DFT results

r2SCAN+rVV10//rev-vdW-DF2 run on reaction Ru(CH2CHCH2)2(cod)* → Ru(cyclo[CCH2CH2CHCHCH2CH2CH])(CH2CHCH2)2* + H* on Ru(0001) precovered with 7.5 CO per nm², 1.59 nm² cell, cod: 1,5-cyclooctadiene (remark: the same calculation in rev-vdW-DF2 missed its lab check on clean surfaces' barriers; the barrier may be too high, as the path starts above the reactants' lowest state; any barrier to entering the layer is left out) finished: saddle-point energy with respect to the gaseous reactant = -0.43 eV